Calculated properties

zinc-blende InP in F4̄3m, no. 216, Mg_In–Zn_In
functional: DFT-HSE06
association energy (> 0 is attractive) for (Mg_In-Zn_In)⁰ formed from Mg_In⁻ + Zn_In⁻ + 2 h⁺: 0.04 eV
association energy (> 0 is attractive) for (Mg_In-Zn_In)²⁻ formed from Mg_In⁻ + Zn_In⁻: -0.30 eV

wurtzite AlN, Sc_Al–Hᵢ
functional: DFT-HSE06
association energy (> 0 is attractive) for (Sc_Al-Hᵢ)⁺ formed from Sc_Al⁰ + Hᵢ⁺: 0.47 eV
association energy (> 0 is attractive) for (Sc_Al-Hᵢ)⁻ formed from Sc_Al⁰ + Hᵢ⁻: 0.52 eV

baddeleyite (ZrO₂), La_Zr–N_O
functional: DFT-HSE06
association energy (> 0 is attractive) for Fermi level in the middle of the gap: -0.37 eV
association energy (> 0 is attractive) for Fermi level at the conduction band minimum: -0.37 eV
association energy (> 0 is attractive) for neutral defects: 1.95 eV

rhombohedral LaAlO₃ in R3̄c, no. 167, N_O–Vac_Al
functional: DFT-HSE06
remark: N_O–v_Al(+5) may not be converged; the host may rearrange around v_Al(+2); a lower state of v_Al(+2) may be missing
association energy (> 0 is attractive) for (N_O-Vac_Al)⁵⁺ formed from N_O³⁺ + Vac_Al²⁺: 7.17 eV

monoclinic HfO₂ in P2₁/c, no. 14, Si_Hf–Y_Hf
functional: PBE0
remark: some electrons of Si_Hf–Y_Hf(-2) may be the host's own
association energy (> 0 is attractive) for (Si_Hf-Y_Hf)²⁻ formed from Si_Hf⁻ + Y_Hf⁻: 0.08 eV

2H-MoS₂, N_S–Vac_S
functional: DFT-HSE06
association energy (> 0 is attractive) for (N_S-Vac_S)⁺ formed from N_S⁰ + Vac_S⁰ + h⁺: 1.25 eV
association energy (> 0 is attractive) for (N_S-Vac_S)⁰ formed from N_S⁰ + Vac_S⁰: 1.04 eV
association energy (> 0 is attractive) for (N_S-Vac_S)⁻ formed from N_S⁻ + Vac_S⁰: 0.63 eV

c-BN, C_N–Si_B
functional: DFT-HSE06
association energy (> 0 is attractive) for Fermi level at the valence band maximum: -0.24 eV
association energy (> 0 is attractive) for Fermi level in the middle of the gap: 1.04 eV
association energy (> 0 is attractive) for Fermi level at the conduction band minimum: 0.92 eV
association energy (> 0 is attractive) for neutral defects: 5.80 eV

quartz (SiO₂) in P3₂21, no. 154, Hf_Si–N_O
functional: DFT-r2SCAN
association energy (> 0 is attractive) for (Hf_Si-N_O)⁺ formed from Hf_Si⁰ + N_O⁺: 0.11 eV
association energy (> 0 is attractive) for (Hf_Si-N_O)⁰ formed from Hf_Si⁰ + N_O⁰: -0.24 eV
association energy (> 0 is attractive) for (Hf_Si-N_O)⁻ formed from Hf_Si⁰ + N_O⁻: -0.19 eV

wurtzite GaN in P63mc, Mg on Ga's site next to Sc on Ga's site
functional: DFT-HSE06
association energy (> 0 is attractive) for Fermi level at the valence band maximum: 0.02 eV
association energy (> 0 is attractive) for Fermi level in the middle of the gap: 0.01 eV
association energy (> 0 is attractive) for Fermi level at the conduction band minimum: 0.01 eV
association energy (> 0 is attractive) for neutral defects: 0.02 eV

zinc-blende GaAs in F4̄3m, no. 216, Te_As–Te_As
functional: DFT-HSE06
association energy (> 0 is attractive) for Fermi level at the valence band maximum: -0.29 eV
association energy (> 0 is attractive) for Fermi level in the middle of the gap: -0.29 eV
association energy (> 0 is attractive) for Fermi level at the conduction band minimum: -0.29 eV
association energy (> 0 is attractive) for neutral defects: -0.29 eV

rutile SnO2 in P42/mnm, Al on Sn's site next to In on Sn's site
functional: DFT-HSE06
remark: Al_Sn–In_Sn(+2) can rearrange into a lower defect; the host may rearrange around Al_Sn–In_Sn(+2)
association energy (> 0 is attractive) for Fermi level at the valence band maximum: 0.85 eV

InGaZnO4 in P2/m, Al on Ga's site next to Zn on Ga's site, an ordered alloy
functional: DFT-r2SCAN
association energy (> 0 is attractive) for (Al_Ga-Zn_Ga)⁰ formed from Al_Ga⁰ + Zn_Ga⁰: 0.04 eV
association energy (> 0 is attractive) for (Al_Ga-Zn_Ga)⁻ formed from Al_Ga⁰ + Zn_Ga⁻: 0.04 eV

cubic Sc2O3 in Ia-3, vacancy of O next to a vacancy of O
functional: DFT-HSE06
association energy (> 0 is attractive) for Fermi level at the host's own trapped hole's level: -0.80 eV
association energy (> 0 is attractive) for Fermi level in the middle of the gap: -0.80 eV
association energy (> 0 is attractive) for Fermi level at the conduction band minimum: 0.12 eV
association energy (> 0 is attractive) for neutral defects: 0.17 eV

diamond cubic Si in Fd-3m, Bi on Si's site next to C on Si's site
functional: DFT-HSE06
association energy (> 0 is attractive) for Fermi level at the valence band maximum: -0.01 eV
association energy (> 0 is attractive) for Fermi level in the middle of the gap: -0.01 eV
association energy (> 0 is attractive) for Fermi level at the conduction band minimum: 0.44 eV
association energy (> 0 is attractive) for neutral defects: 0.31 eV

rutile GeO₂ in P4₂/mnm, no. 136, Al_Ge–Vac_O
functional: DFT-HSE06
association energy (> 0 is attractive) for Fermi level at the valence band maximum: 0.64 eV
association energy (> 0 is attractive) for Fermi level in the middle of the gap: 0.88 eV
association energy (> 0 is attractive) for Fermi level at the conduction band minimum: 0.24 eV
association energy (> 0 is attractive) for neutral defects: 2.75 eV

ordered Hf₀.₅Zr₀.₅O₂ in Pc, no. 7, Sc_Hf–Vac_O, chemically ordered alloy
functional: DFT-HSE06
association energy (> 0 is attractive) for Fermi level in the middle of the gap: 0.77 eV
association energy (> 0 is attractive) for Fermi level at the conduction band minimum: -0.28 eV
association energy (> 0 is attractive) for neutral defects: 3.57 eV

hexagonal La2O3 in P-3m1, Al on La's site next to Si on La's site
functional: DFT-HSE06
association energy (> 0 is attractive) for (Al_La-Si_La)²⁺ formed from Al_La⁺ + Si_La⁺: 0.00 eV
association energy (> 0 is attractive) for (Al_La-Si_La)⁺ formed from Al_La⁰ + Si_La⁺: -0.06 eV
association energy (> 0 is attractive) for (Al_La-Si_La)⁻ formed from Al_La⁰ + Si_La⁻: 0.38 eV

zinc-blende Si₀.₅Ge₀.₅, Vac_Si–Fᵢ, chemically ordered alloy
functional: DFT-HSE06
remark: v_Si–F_i(-2) can rearrange into a lower defect; F_i can rearrange into a lower defect
association energy (> 0 is attractive) for (Vac_Si-Fᵢ)²⁻ formed from Vac_Si⁻ + Fᵢ⁻: 0.80 eV

alpha-Al2O3 in R-3c, Ge on Al's site next to Zr on Al's site
functional: DFT-HSE06
association energy (> 0 is attractive) for Fermi level at the valence band maximum: -0.36 eV
association energy (> 0 is attractive) for Fermi level in the middle of the gap: -0.36 eV
association energy (> 0 is attractive) for neutral defects: 2.37 eV

bixbyite In2O3 in Ia-3, C on O's site next to Mo on In's site
functional: DFT-HSE06
remark: C_O–Mo_In(+6) has rearranged away from the named sites; C_O–Mo_In(+6) may not be converged; the host may rearrange around C_O–Mo_In(+6); the host may rearrange around C_O(+4); a level of C_O–Mo_In may be missing
association energy (> 0 is attractive) for (C_O-Mo_In)⁶⁺ formed from C_O⁴⁺ + Mo_In²⁺: -2.59 eV

monoclinic Ga₂O₃, Mg_Ga–Gaᵢ
functional: DFT-r2SCAN
association energy (> 0 is attractive) for (Mg_Ga-Gaᵢ)²⁺ formed from Mg_Ga⁻ + Gaᵢ³⁺: 1.64 eV
association energy (> 0 is attractive) for (Mg_Ga-Gaᵢ)⁰ formed from Mg_Ga⁻ + Gaᵢ⁺: 0.43 eV

wurtzite BeO, B_Be–Vac_O
functional: DFT-HSE06
remark: B_Be–v_O can rearrange into a lower defect
association energy (> 0 is attractive) for Fermi level at the valence band maximum: -1.23 eV
association energy (> 0 is attractive) for Fermi level in the middle of the gap: 0.12 eV
association energy (> 0 is attractive) for neutral defects: 1.37 eV

zinc-blende CdTe in F-43m, Ag on Cd's site next to As on Te's site
functional: DFT-HSE06
remark: the host may rearrange around Ag_Cd–As_Te(0); the host may rearrange around As_Te(+1)
association energy (> 0 is attractive) for (Ag_Cd-As_Te)⁰ formed from Ag_Cd⁻ + As_Te⁺: 0.57 eV

zircon (ZrSiO₄), N_O–P_Si
functional: DFT-r2SCAN
association energy (> 0 is attractive) for (N_O-P_Si)²⁺ formed from N_O⁺ + P_Si⁺: -0.32 eV
association energy (> 0 is attractive) for (N_O-P_Si)⁺ formed from N_O⁰ + P_Si⁺: 0.25 eV
association energy (> 0 is attractive) for (N_O-P_Si)⁰ formed from N_O⁻ + P_Si⁺: 1.02 eV
association energy (> 0 is attractive) for (N_O-P_Si)²⁻ formed from N_O⁻ + P_Si⁻: 0.20 eV

beta-Si₃N₄, P_Si–Vac_Si
functional: PBE0
remark: the host may rearrange around P_Si–v_Si(+1); P_Si–v_Si can rearrange into a lower defect; v_Si can rearrange into a lower defect
association energy (> 0 is attractive) for (P_Si-Vac_Si)⁺ formed from P_Si⁺ + Vac_Si⁰: 0.58 eV